Simulation summary

At the r²SCAN+rVV10 level, Ba2IrSnN (space group P4/mmm, No. 123) shows a CIELAB lightness of 74, a CIELAB red-green coordinate a* of -1, a CIELAB b* of 9 and a CIE 1976 a,b chroma of 9.
At the DFT (r2SCAN) level, BaSr3Pd (space group Pm-3m, No. 221) shows a CIELAB lightness of 81, a CIELAB red-green coordinate a* of -10, a CIELAB b* of 15 and a CIE 1976 a,b chroma of 17.
According to DFT (r2SCAN), Zr4AlPN2 (space group P-6m2, No. 187) has a CIELAB lightness of 78, a CIELAB red-green coordinate a* of 1, a CIELAB b* of -4 and a CIE 1976 a,b chroma of 4.
At the DFT (r2SCAN) level, HfPd7As2 (space group I4/mmm, No. 139) shows a CIELAB lightness of 79, a CIELAB red-green coordinate a* of 2, a CIELAB b* of -1 and a CIE 1976 a,b chroma of 3.
At the DFT (r2SCAN) level, Mg3Ni2Sn3 (space group Cmcm, No. 63) shows a CIELAB lightness of 79, a CIELAB red-green coordinate a* of -1, a CIELAB b* of -2 and a CIE 1976 a,b chroma of 2.
At the DFT (r2SCAN) level, La3Pd2Al9 (space group Immm) shows a CIELAB lightness of 81, a CIELAB red-green coordinate a* of 1, a CIELAB b* of 2 and a CIE 1976 a,b chroma of 2.
According to DFT (r2SCAN), NpSiH (space group Cmcm, No. 63) has a CIELAB lightness of 71, a CIELAB red-green coordinate a* of 3, a CIELAB b* of 1 and a CIE 1976 a,b chroma of 3.
According to DFT (r2SCAN), CaLaAgIn (space group F-43m, No. 216) has a CIELAB lightness of 82, a CIELAB red-green coordinate a* of -8, a CIELAB b* of 5 and a CIE 1976 a,b chroma of 10.
According to DFT (r2SCAN), Y2NiIr3Ga4 (space group P-4m2, No. 115) has a CIELAB lightness of 79, a CIELAB red-green coordinate a* of 1, a CIELAB b* of 0.00 and a CIE 1976 a,b chroma of 1.
According to DFT (r2SCAN), Fe3InGe2 (space group P6/mmm, No. 191) has a CIELAB lightness of 79, a CIELAB red-green coordinate a* of -2, a CIELAB b* of 6 and a CIE 1976 a,b chroma of 6.
According to DFT (r2SCAN), Hf2ZrTiN4 (space group P2/m) has a CIELAB lightness of 92, a CIELAB red-green coordinate a* of -2, a CIELAB b* of 13 and a CIE 1976 a,b chroma of 13.
At the r²SCAN+rVV10 level, PtRhSe4 (space group P2/m, No. 10) shows a CIELAB lightness of 76, a CIELAB red-green coordinate a* of 0.00, a CIELAB b* of -4 and a CIE 1976 a,b chroma of 4.
According to r²SCAN+rVV10, Sn6Se5S (space group C2/m, No. 12) has a CIELAB lightness of 83, a CIELAB red-green coordinate a* of 0.00, a CIELAB b* of -4 and a CIE 1976 a,b chroma of 4.
At the DFT (r2SCAN) level, Y4CTeSe2 (space group P2/m) shows a CIELAB lightness of 60, a CIELAB red-green coordinate a* of -7, a CIELAB b* of 7 and a CIE 1976 a,b chroma of 10.
At the DFT (r2SCAN) level, Au6GaSi (space group P-1, No. 2) shows a CIELAB lightness of 90, a CIELAB red-green coordinate a* of -1, a CIELAB b* of 3 and a CIE 1976 a,b chroma of 3.
According to DFT (r2SCAN), inverse Heusler Fe2RhGe has a CIELAB lightness of 80, a CIELAB red-green coordinate a* of 2, a CIELAB b* of 13 and a CIE 1976 a,b chroma of 13.
At the DFT (r2SCAN) level, NiAg2Zn3 (space group Cmmm) shows a CIELAB lightness of 77, a CIELAB red-green coordinate a* of 9, a CIELAB b* of 1 and a CIE 1976 a,b chroma of 9.
According to DFT (r2SCAN), Nb4AuC3 (space group P63/mmc, No. 194) has a CIELAB lightness of 80, a CIELAB red-green coordinate a* of 1, a CIELAB b* of 5 and a CIE 1976 a,b chroma of 5.
At the r²SCAN+rVV10 level, Ca4YTe5 (space group I4/mmm, No. 139) shows a CIELAB lightness of 50, a CIELAB red-green coordinate a* of 0.00, a CIELAB b* of -12 and a CIE 1976 a,b chroma of 12.
According to DFT (r2SCAN), C40 niobium digermanide has a CIELAB lightness of 81, a CIELAB red-green coordinate a* of 1, a CIELAB b* of 1 and a CIE 1976 a,b chroma of 1.
According to DFT (r2SCAN), MgMnRhCu (space group I-4m2) has a CIELAB lightness of 81, a CIELAB red-green coordinate a* of 3, a CIELAB b* of 0.00 and a CIE 1976 a,b chroma of 3.
According to DFT (r2SCAN), PdZn15 (space group P-6m2) has a CIELAB lightness of 88, a CIELAB red-green coordinate a* of 0.00, a CIELAB b* of -3 and a CIE 1976 a,b chroma of 3.
At the DFT (r2SCAN) level, Y2Ni2Zn (space group Immm, No. 71) shows a CIELAB lightness of 78, a CIELAB red-green coordinate a* of -1, a CIELAB b* of -1 and a CIE 1976 a,b chroma of 2.
According to DFT (r2SCAN), ZrTiNi2Cu2Al2 (space group P-4m2, No. 115) has a CIELAB lightness of 72, a CIELAB red-green coordinate a* of -1, a CIELAB b* of -1 and a CIE 1976 a,b chroma of 2.
According to DFT (r2SCAN), Hf3CuN (space group Cmcm, No. 63) has a CIELAB lightness of 77, a CIELAB red-green coordinate a* of -3, a CIELAB b* of 9 and a CIE 1976 a,b chroma of 9.
At the DFT (r2SCAN) level, TaPt8 (space group I4/mmm) shows a CIELAB lightness of 82, a CIELAB red-green coordinate a* of 3, a CIELAB b* of -2 and a CIE 1976 a,b chroma of 3.
According to DFT (r2SCAN), Pd4Pt5Ag2 (space group C2/m) has a CIELAB lightness of 86, a CIELAB red-green coordinate a* of 1, a CIELAB b* of 3 and a CIE 1976 a,b chroma of 3.
At the DFT (r2SCAN) level, Nb3V8W (space group P3m1) shows a CIELAB lightness of 84, a CIELAB red-green coordinate a* of -1, a CIELAB b* of 2 and a CIE 1976 a,b chroma of 2.
At the DFT (r2SCAN) level, ZrTaV2Ge2 (space group P4mm, No. 99) shows a CIELAB lightness of 78, a CIELAB red-green coordinate a* of 1, a CIELAB b* of 2 and a CIE 1976 a,b chroma of 2.
At the DFT (r2SCAN) level, Ta3Ir (space group Pm-3n, No. 223) shows a CIELAB lightness of 83, a CIELAB red-green coordinate a* of 0.00, a CIELAB b* of -4 and a CIE 1976 a,b chroma of 4.
At the DFT (r2SCAN) level, Li2Mg2PdCuSn2 (space group P-4m2, No. 115) shows a CIELAB lightness of 74, a CIELAB red-green coordinate a* of -3, a CIELAB b* of -12 and a CIE 1976 a,b chroma of 12.
According to DFT (r2SCAN), LaRh2Sn2 (space group P4/nmm) has a CIELAB lightness of 75, a CIELAB red-green coordinate a* of -1, a CIELAB b* of 4 and a CIE 1976 a,b chroma of 4.